{"formula": "amorphous InGaZnO4 quenched at 3 K/ps", "case": "O atom (bonded to 1 Ga and 3 Zn at 1.95 to 2.18 Å), quenched sample no. 2, free of defects", "xc": "LAK on r²SCAN geometries", "remark": "such values missed their lab check; a learned potential made the glass", "C_Q(¹⁷O) [MHz]": -2.79}